DFT results

monoclinic HfSSe (C2/m) was studied in r2SCAN+D3(BJ), where its shortest Se–neighbor distance in the first coordination shell equals 2.655 angstrom and its maximum first-shell bond length around selenium equals 2.668 angstrom.
Experimentally, Ar (solid, Fm-3m) at ambient pressure has an electron mass of 0.5 m_e (from Wannier series of Xe impurity, impurity exciton spectra). hexagonal close-packed argon (under 2 GPa pressure) was studied in HISS, where its CBM effective mass equals 0.52 m0.
rhombohedral Al4CuAg2 (R3m) was studied in MACE-MPA-0 (machine-learned potential) (remark: without LO-TO splitting), where its highest-frequency Γ mode without LO–TO splitting equals 289 1/cm.
Within HSE06, Zr3Ta3Ir2 (Pmm2) is found to have a density of electronic states g(E) within roughly 0.2 eV on either side of the Fermi level of 0.584 states/eV per atom.
Within PBEsol, SiO2 (P1) (+2% uniaxial strain along [100], other dimensions held) (remark: doubtful: it relaxed to a cell whose proportions differ from the given one's by over 8%) is found to have a hole effective mass (harmonic mean over directions) of 4.569 m0, a strain energy of 2.537 meV atom⁻¹ and a tension-positive uniaxial stress of 2.481 GPa.
Within r2SCANh, SmAsO4 (I41/a) is found to have a net spin moment of 0.83 μB per atom.
tetragonal CuRu2Ti3 (I4/mmm) (ordered I4/mmm structure with 56% unlike-atom pairs) was studied in PBEsol, where its V/N equals 14.1 A^3/atom.
orthorhombic Al3GaP2As2 (Amm2) ((010) plane strained biaxially by -0.8%) was studied in r²SCAN, where its strain energy equals 1.528 meV atom⁻¹ and its half-trace of the in-plane stress tensor (compression negative) equals -1.424 GPa.
Within PBEsol, tetragonal HfScP2 (P4/mmm) is found to have a ΔHf of -1.46 eV per atom.
Within PBEsol, InGa6P3As4 (R3m) (+1% biaxial strain in the (0001) plane) is found to have a V/N of 22.6 A^3/atom.
Within r²SCAN, rhombohedral CuPd (R-3m) (under 6 GPa pressure) is found to have an a-axis lattice constant of 2.679 angstrom, a lattice parameter c of 12.54 angstrom, a ρ of 10.86 g/cm³, a mean nearest-neighbour distance of 2.600 angstrom, a shortest Pd–neighbor distance in the first coordination shell of 2.600 angstrom and a maximum first-shell bond length around palladium of 2.679 angstrom.
cubic NbPdSe (P2_13) (at the lattice parameters of PdSbSe) was studied in PBEsol, where its density of electronic states g(E) within roughly 0.4 eV on either side of the Fermi level equals 1.076 states/eV per atom.
tetragonal Rb2GeBr2I2 (I4/mmm) was studied in vdW-DF3-opt2, where its CBM effective mass equals 0.18 m0.
orthorhombic InMo3Cr2V6 (Immm) (under 9 GPa pressure) was studied in HSE06, where its computed band gap equals 0.00 eV.
LaSO (Cmce) (-3.6% biaxial strain in the (010) plane) was studied in SCAN, where its strain energy equals 29.52 meV atom⁻¹ and its half-trace of the in-plane stress tensor (compression negative) equals -6.902 GPa.
monoclinic Ag3K2CsC6 (C2/m) was studied in PBEsol, where its V/N equals 25.8 A^3/atom.
Within SevenNet-l3i5 (machine-learned potential), Ni6Al5Si (Cmmm) (remark: without LO-TO splitting) is found to have a highest-frequency Γ mode without LO–TO splitting of 354 1/cm.
Within BLYP, rhombohedral InAu3Mg4 (R-3m) is found to have a ΔHf of -0.54 eV per atom.
Within SevenNet-0 (machine-learned potential), PbHg3STe3 (R3m) is found to have a lowest optical phonon frequency at Γ (imaginary shown as negative) of 11.08 1/cm.
Within vdW-DF2, orthorhombic NiZr2Si3 (Fmmm) is found to have a V/N of 16.9 A^3/atom.
tetragonal GaAg2O4 (I4_1/a) was studied in MACE-MPA-0 (machine-learned potential) (remark: without LO-TO splitting), where its highest-frequency Γ mode without LO–TO splitting equals 537 1/cm.
Within PBEsol, Heusler Cu2MnSb (remark: without LO-TO splitting) is found to have a highest-frequency Γ mode without LO–TO splitting of 162 1/cm.
Within DD-r2SCANH, monoclinic SrGeP2O8 (C2/m) ((001) plane strained biaxially by +2.4%) is found to have a computed lowest direct bandgap of 8.422 eV and a median optical transition energy E_med of 16.64 eV.
Within r²SCAN, GaGdO3 (Cmcm) is found to have a hole effective mass (harmonic mean over directions) of 1.065 m0 and a maximum atom-resolved spin moment of 6.758 μ_B.